First-principles data

SiI2OCH(CH2N(CH3)2)(CH3) on NiSi(111) with mixed Ni–Si termination | optB88-vdW//rev-vdW-DF2 (remark: the same calculation in rev-vdW-DF2 missed its lab check) | formation energy (against CH4(g), NH3(g), H2O(g), SiH4(g), HI(g) and H2(g)) -0.18 eV
free-standing 2H-WSe2 monolayer with an adsorbed Au atom | r2SCAN+rVV10 with spin–orbit coupling (remark: such values missed their lab check) | transition level above valence band (+1/0) -0.22 eV | transition level below conduction band (+1/0) 1.63 eV | transition level relative to the vacuum level (+1/0) -5.31 eV | transition level above valence band (0/-1) 1.13 eV | transition level below conduction band (0/-1) 0.29 eV | transition level relative to the vacuum level (0/-1) -3.96 eV